First-principles data

Formula	Space group	Functional	Result
Os3AsP5(2 1 0)	Pmn2_1, no. 31	r2SCAN+rVV10	γ_surf 2.18 J/m²
Pt4Ga2AlGe	Pmn2_1, no. 31	OFR2	mass density 13.21 g/cm3; DOS at E_F 0.29 per eV per atom